{"formula": "SnTe2", "sg": "P63mc", "case": "+3% uniaxial strain along [0001]", "xc": "rev-vdW-DF2", "N(E) within ~0.2 eV of E_F [states/eV per atom]": 0.587, "total energy per atom referenced to zero strain [meV/atom]": 2.708, "axial stress under uniaxial loading (tensile positive) [GPa]": 0.893}
{"formula": "Mo2W2S7Te", "sg": "P3m1", "case": "+1.6% uniaxial strain along [11-20], other dimensions held", "xc": "rev-vdW-DF2", "calculated band gap [eV]": 0.3}
{"formula": "Ru5NiAl6", "sg": "Cmmm", "xc": "r²SCAN", "formation energy [eV per atom]": -0.8}
{"formula": "Ti2Co4CuNi", "sg": "P4/mmm", "case": "at 10 GPa", "xc": "r²SCAN", "remark": "doubtful", "atomic volume [Å³/atom]": 11}